SCAN predicts that TlPS2Se2 in C2, no. 5 (remark: doubtful: it includes the strain energy of another functional's geometry) has a formation energy from the elements of -0.22 eV per atom.

DFT-LDA predicts that Si7C in I-42m has a calculated band-gap energy of 0.30 eV.

AM05+SOC predicts that BiLiOSe in P4/nmm, no. 129 ((001) biaxial strain, ε = -2.25%) has a calculated direct band gap of 1.376 eV.

HSE06 hybrid DFT gives CoSn in P21/m (remark: without LO-TO splitting) a top zone-centre optical mode of 245 1/cm.

revPBE0 predicts that Sc2GeS4 in C2/m, no. 12 has a calculated band-gap energy of 1.66 eV.

AM05 predicts that BiCd2Ag3O6 in C2/m, no. 12 (-3% (010) biaxial strain, out-of-plane dimension fixed) has a calculated band-gap energy of 0.00 eV.

HSE06 hybrid DFT predicts that Ba3SnO4 in I4/mmm (remark: without LO-TO splitting) has a top zone-centre optical mode of 509 1/cm.

r2SCAN+SOC gives Sn2Pt5 in P4/mmm, no. 123 a volume per atom of 17.5 Å^3/atom.